* breakup of the free negative ion CFBr⁻ into CF⁻ and Br fragments: ωB97M-V//ωB97X-D3(BJ) (remark: not checked against measurements) dissociation energy at 0 K 3.46 eV
* Cu(111) (clean surface), reaction Ru(EtCp)2 → C14H17Ru* + H* (by C-H scission; Ru(EtCp)2 = bis(ethylcyclopentadienyl)ruthenium) at a full inhibitor layer of ethanol (bound by EtOH → C2H5O* + ½ H2; 4.7 per nm²), 1.48 nm² supercell, gas pressure 10 Pa: transition-state theory on r2SCAN+rVV10 (remark: not checked against measurements; an unconfirmed saddle; the inhibitors move aside, over an unknown barrier; with estimated vibrations) Arrhenius E$_a$ of the reaction from the adsorbed state at 250 °C 1.41 eV, log10 A (s⁻¹), reaction from the adsorbed state, 250 °C 13.9, log k (base 10, k in s⁻¹) for the surface reaction from the adsorbed state at 250 °C 0.3, log k$_b$ (base 10, backward reaction, s⁻¹) at 250 °C 5.6, log10 of the reaction probability per surface collision at 250 °C -13.5
* amorphous SiO2 with 4.1 OH per nm², band of the scissor of CH2 bonded to two C (mixed with the antisymmetric deformation of CH3 bonded to C; one mode per cell) at the reacting site after the step O-H* + Si(nPr)Cl3 → O-Si(nPr)Cl2* + HCl, 1.5 nm² cell: r2SCAN+rVV10 (remark: one small patch, and a learned potential made the glass; the product may have lower forms) participation of the named motion in the band 72 %
* layered hexagonal (held flat) Al0.67Sc0.33N with La on 16.7% of the cation sites, stress-free, one quasi-random Al24Sc16La8N48 cell: r2SCAN+rVV10 (remark: not checked against measurements) a lattice parameter 3.614 angstrom, lattice constant c 4.509 angstrom
* low-density a-InGaZnO$_4$ model with ρ = 4.75 g·cm⁻³, Ga atom (neighbours O at 1.83, 1.86, 1.86 and 1.86 Å; nearest metal In at 2.99 Å; 4.88 Å from the defect) at an O vacancy (charge +1; the missing O was bonded to 2 In and 1 Ga; nearest metals In at 1.8 Å, Ga at 2.0 Å, Zn at 3.0 Å, In at 3.1 Å and Ga at 3.4 Å): r2SCAN meta-GGA (remark: a learned potential made the glass; this form is never the stable one in HSE06) s contribution to the local spin moment in the PAW sphere 0.001 electrons, p contribution to the atom's net spin in its projector augmented-wave (PAW) sphere 0.002 electrons, net spin of d character in the atom's projector augmented-wave sphere 0.001 electrons
* polar orthorhombic (Pca21) ZrO2 with Ti on 6.25% of the cation sites, (001) film at +1% biaxial strain, one quasi-random Zr30Ti2O64 cell, single domain, axis 1 the long one and 3 along the polarization as counted from fluorite: r2SCAN+rVV10 (remark: not checked against measurements) stiffness matrix element C11 262 GPa, stiffness matrix element C22 359 GPa, stiffness matrix element C33 353 GPa, stiffness matrix element C23 107 GPa, stiffness matrix element C13 67 GPa, stiffness matrix element C12 82 GPa
* bare Ir(111), O atom (bonded to H and C, and to Ir of the surface) of intact adsorbed EtOH, coverage 0.98 per nm²: PBEsol ΔSCF on r2SCAN+rVV10 geometries (remark: not checked against measurements) core-level O 1s binding-energy shift (relative to O bonded to H and C in gaseous EtOH, after adding the adsorbate-free surface's work function) -0.53 eV
* amorphous In-Ga-Zn oxide (In:Ga:Zn = 2:1:1), Zn atom (bonded to 4 O; 3.78 Å from the defect) at an O vacancy holding one H (charge -1; as H on metal; the missing O was bonded to 2 In and 2 Zn; nearest metals Zn at 1.5 Å, In at 2.1 Å, In at 2.2 Å, Zn at 2.4 Å and In at 3.4 Å): LAK on r2SCAN geometries (remark: such values missed their lab check; a learned potential made the glass; it may ionize in a larger cell; metals trap two of the electrons, and in HSE06 such forms are almost never as stable as charge +1) nuclear quadrupole coupling constant C_Q of ⁶⁷Zn -13.8 MHz